Calculated properties

- carbon-bridged OSG (SiCOH) with bridging CH2:O = 1:3 (model Si32C16O48H32), one Cl2 molecule, at one cell's bottleneck, in a ring of 8 Si, 1 C and 7 O atoms, centred 1.9 Å from the nearest atom of the undisturbed glass, closest contact Cl to H 2.37 Å: rev-vdW-DF2 on r²SCAN+rVV10 geometries (remark: not checked against measurements; the glass is a bond-switching model; for the intact gas, which may also react with the glass; one of the path's saddles is unconfirmed, so the barrier may be too low) activation energy for permeation, from the gas phase to the top of the easiest path through the glass 3.72 eV, diffusion barrier (highest point on the lowest-barrier path through the glass, relative to the lowest-energy site) 4.18 eV
- SiBCN (amorphous, 8 at% H, model formula Si28B24N54C8H10), one CH4 molecule, at one cell's bottleneck, in a ring of 5 Si, 3 B, 2 C and 6 N atoms, centred 1.58 Å from the nearest atom of the undisturbed glass, closest contact H to B 1.81 Å: PBE0-D3(BJ) on r²SCAN+rVV10 geometries (remark: not checked against measurements; the glass is a bond-switching model; for the intact gas, which may also react with the glass) activation energy for permeation, from the gas phase to the top of the easiest path through the glass 1.47 eV, diffusion barrier (highest point on the lowest-barrier path through the glass, relative to the lowest-energy site) 1.88 eV
- amorphous SiOCN with 11% H (modelled as Si40O40N18C10H14), one CH4 molecule, at one cell's bottleneck, in a ring of 7 Si, 2 N and 5 O atoms, centred 1.83 Å from the nearest atom of the undisturbed glass, closest contact H to O 1.96 Å: r²SCAN on r²SCAN+rVV10 geometries (remark: not checked against measurements; the glass is a bond-switching model) activation energy for permeation, from the gas phase to the top of the easiest path through the glass 3.31 eV, diffusion barrier (highest point on the lowest-barrier path through the glass, relative to the lowest-energy site) 3.44 eV
- non-crystalline Ta2O5, one H2 molecule, at one cell's bottleneck, in a ring of 5 Ta and 5 O atoms, centred 1.83 Å from the nearest atom of the undisturbed glass, closest contact H to O 2.14 Å: rev-vdW-DF2 on r²SCAN+rVV10 geometries (remark: not checked against measurements; a learned potential made the glass) activation energy for permeation, from the gas phase to the top of the easiest path through the glass 0.39 eV, diffusion barrier (highest point on the lowest-barrier path through the glass, relative to the lowest-energy site) 0.47 eV
- non-crystalline Nb2O5, one He atom, at one cell's bottleneck, in a ring of 7 Nb and 7 O atoms, centred 1.98 Å from the nearest atom of the undisturbed glass, closest contact He to O 2.12 Å: r²SCAN+rVV10 (remark: not checked against measurements; a learned potential made the glass) activation energy for permeation, from the gas phase to the top of the easiest path through the glass 0.72 eV, diffusion barrier (highest point on the lowest-barrier path through the glass, relative to the lowest-energy site) 0.76 eV, zero-point vibrational energy correction to the permeation barrier height 0.07 eV
- non-crystalline Si4O5N2, one CO molecule, at one cell's bottleneck, in a ring of 8 Si, 3 N and 5 O atoms, centred 1.92 Å from the nearest atom of the undisturbed glass, closest contact C to O 2.34 Å: rev-vdW-DF2 on r²SCAN+rVV10 geometries (remark: not checked against measurements; a learned potential made the glass; for the intact gas, which may also react with the glass) activation energy for permeation, from the gas phase to the top of the easiest path through the glass 1.06 eV, diffusion barrier (highest point on the lowest-barrier path through the glass, relative to the lowest-energy site) 1.12 eV
- porous low-k organosilicate glass (SiCOH) with two methyl groups per three Si atoms (simulated as Si27C18O45H54), one NH3 molecule: r²SCAN+rVV10 (remark: not checked against measurements; the glass is a bond-switching model; in some cells what the saddle joins is unconfirmed, or one of the path's saddles is unconfirmed, so the barrier may be too low, or a lower path may be missing, or the top is approximate, as no saddle converged) median permeation barrier over 5 cells (highest point on the lowest-barrier path through the glass, relative to the free gas) -0.22 eV, ZPE-corrected E_a for permeation (energy maximum on the lowest-barrier route through the amorphous solid, relative to the free gaseous permeant, median of 5 cells) -0.19 eV, median E_a for diffusion (highest transition state on the easiest route through the glass vs. the most stable site, n = 5 cells) 0.19 eV, diffusion barrier height ΔE‡ + ΔZPE (highest point of the easiest path through the glass minus the lowest site, median of 5 cells) 0.18 eV
- sp²-bonded amorphous BN, one NH3 molecule, at one cell's bottleneck, in a ring of 7 B and 7 N atoms, centred 1.29 Å from the nearest atom of the undisturbed glass, closest contact N to B 1.45 Å: r²SCAN on r²SCAN+rVV10 geometries (remark: not checked against measurements; the glass is a bond-switching model; bonds of the glass change; for the intact gas, which may also react with the glass; a lower path may be missing) activation energy for permeation, from the gas phase to the top of the easiest path through the glass 3.29 eV, diffusion barrier (highest point on the lowest-barrier path through the glass, relative to the lowest-energy site) 4.44 eV